Computed values

At the DFT (PBE) level, Cs4BaBr6 (R-3c) shows a formation energy of -2.0 eV/atom.
At the DFT (PBE) level, TiNb2HfO8 (Cmm2) shows a formation energy of -2.9 eV/atom.
According to vdW-DF-cx, VLuS6 (Pm) (remark: doubtful: it includes the strain energy of another functional's geometry) has a formation energy of -1.0 eV/atom.
At the DFT (PBE) level, Al2PAs (R3m) shows a formation energy of -0.6 eV/atom.